Calculated properties

crystal; symmetry; functional; bulk modulus B0 [GPa]
CrRh₂Se₄; #12; DFT (r2SCAN); 77
Rb2GeW3O12; P4332; DFT (r2SCAN); 138
Li₁₂SiCl₁₆; #217; DFT (r2SCAN); 23
Co₅Ge; #12; DFT (r2SCAN); 197
ordered Mg₀.₅Zn₀.₅Se; #31; r²SCAN+rVV10; 58
YPd₆Sn; #225; DFT (LDA); 179
Li2Pt2Ti2O9; P-3c1; DFT (r2SCAN); 120
ScHf₃N₄; #221; DFT (LDA); 287
Ni2SnSb; Pmma; r²SCAN+rVV10; 133
Mo₂Os₂N; #194; DFT (r2SCAN); 371
FePt4Cd; P4/mmm; DFT (r2SCAN); 201
CsPt₈Si₈; #88; DFT (r2SCAN); 131
Sn4Ir3O14; Cmmm; DFT (r2SCAN); 238
NbPdAs₈; #163; r²SCAN+rVV10; 105
Fe₁₄Ru₄IrGa₄Te₄; #123; DFT (r2SCAN); 108
NaZn₂Ta₂F₁₅; #167; DFT (r2SCAN); 19